product state of O-H* + Ru(C$_6$H$_6$)(chd) → O-Ru(C$_6$H$_6$)(chd·H)* on a-HfO$_2$ at 6.7 OH nm⁻², reaction Ru(C6H6)(chd·H)* + H2 → RuH(C6H6)(chd·H)* + H* (with that H on an atom that held the fragment), 1.19 nm² cell by HSE06-D3(BJ)//r²SCAN+rVV10 (remark: not checked against measurements; one patch of a glass that a learned potential made) => ΔE$_r$ for forming the adsorbed products from the non-interacting reactants 0.32 eV